* GaAl7N8 (Cmmm), -2% biaxial strain in the (001) plane: r²SCAN maximum distance from Al to its first-shell neighbors 2.020 angstrom, strain perpendicular to the (001) plane 0.620 %